Simulation summary

Crystal; Symmetry; System; Theory; Result; lab value
NiPtSi2; Pmc21; -0.8% biaxial strain parallel to (100); PBE; "unit-cell parameter a 3.504 Å; b 5.815 Å; lattice parameter c 5.366 Å; density ρ 9.414 g/cm3; mean NN distance 2.333 Å; shortest Pt–neighbor distance in the first coordination shell 2.393 Å"; -
Al2AsN; Cm; +1% biaxial strain parallel to (010); r²SCAN; "unit-cell parameter a 13.02 Å; b 3.537 Å; lattice parameter c 6.179 Å; density ρ 3.746 g/cm3; mean NN distance 2.060 Å; shortest N–neighbor distance in the first coordination shell 1.893 Å"; -
MoWSTe3; P3m1; -; rVV10; "unit-cell parameter a 3.492 Å; lattice parameter c 13.81 Å; density ρ 7.905 g/cm3; mean NN distance 2.664 Å"; -
TiZrHf2O8; P-42m; -; r²SCAN; "unit-cell parameter a 5.039 Å; lattice parameter c 5.062 Å; density ρ 8.063 g/cm3; mean NN distance 1.992 Å; shortest Zr–neighbor distance in the first coordination shell 2.115 Å; first-shell Zr bond distance (max.) 2.305 Å"; -
Ti2SnPb3O9; P4mm; -; PBEsol; "unit-cell parameter a 3.943 Å; lattice parameter c 12.43 Å; density ρ 8.421 g/cm3; mean NN distance 2.049 Å; shortest O–neighbor distance in the first coordination shell 1.791 Å; first-shell O bond distance (max.) 2.219 Å"; -
Al3Hf3C5; P63/mmc; -; PBEsol; "unit-cell parameter a 3.308 Å; lattice parameter c 27.26 Å; density ρ 8.700 g/cm3; mean NN distance 2.121 Å"; -
Sr4ZrCr3O12; Cmmm; -; PBE+U; "unit-cell parameter a 7.840 Å; b 15.64 Å; lattice parameter c 4.062 Å"; -
PbGeCSi; Pm; +1.5% biaxial strain parallel to (001); PBEsol; "unit-cell parameter a 6.827 Å; b 3.218 Å; lattice parameter c 8.138 Å; density ρ 6.102 g/cm3; mean NN distance 2.092 Å; shortest Ge–neighbor distance in the first coordination shell 2.370 Å"; -
Ge2TeSe; -; sheet, uniaxially strained by -1% along a shortest lattice vector; PBE; "unit-cell parameter a 4.065 Å; b 4.409 Å; mean NN distance 2.624 Å; separation of the outermost nuclei along the surface normal 2.822 Å; shortest Se–neighbor distance in the first coordination shell 2.530 Å; first-shell Se bond distance (max.) 2.675 Å"; -
HfZrN; Cmmm; at 8 GPa; PBEsol; "unit-cell parameter a 7.387 Å; b 7.504 Å; lattice parameter c 3.212 Å; density ρ 10.59 g/cm3; mean NN distance 2.197 Å; shortest Zr–neighbor distance in the first coordination shell 2.216 Å"; -
Ge2InSbTe5; P3m1; -1.6% axial strain in the [1-100] direction; r²SCAN+rVV10; "unit-cell parameter a 4.163 Å; lattice parameter c 17.53 Å; density ρ 6.367 g/cm3; mean NN distance 2.886 Å; shortest In–neighbor distance in the first coordination shell 2.883 Å; first-shell In bond distance (max.) 3.099 Å"; unstrained Ge2InSbTe5 (trigonal, P-3m1): density 6.4356 g/cm³ (X-ray density from lattice parameters)
Zn2SSe; R3m; +1.5% axial strain in the [1-100] direction; PBE; "unit-cell parameter a 3.986 Å; lattice parameter c 19.30 Å; density ρ 4.582 g/cm3; mean NN distance 2.389 Å; shortest Zn–neighbor distance in the first coordination shell 2.355 Å; first-shell Zn bond distance (max.) 2.480 Å"; -
WMoS2Te2; -; sheet; r²SCAN; "unit-cell parameter a 3.379 Å; b 5.798 Å; mean NN distance 2.507 Å; separation of the outermost nuclei along the surface normal 3.671 Å; shortest W–neighbor distance in the first coordination shell 2.390 Å; first-shell W bond distance (max.) 2.390 Å"; -
W3MoO12; P4; -2% biaxial strain in the (001) plane; PBEsol; "unit-cell parameter a 5.135 Å; lattice parameter c 7.938 Å; density ρ 6.659 g/cm3; mean NN distance 1.820 Å; shortest Mo–neighbor distance in the first coordination shell 1.729 Å; first-shell Mo bond distance (max.) 1.886 Å"; -
Fe13Y4B4; Cmmm; -; PBE; "unit-cell parameter a 12.25 Å; b 12.25 Å; lattice parameter c 3.962 Å"; -
TaHfCN; P3m1; P3m1 ordered phase, 25% dissimilar pairs; PBEsol; "unit-cell parameter a 3.047 Å; lattice parameter c 5.735 Å; density ρ 13.88 g/cm3; mean NN distance 2.252 Å"; -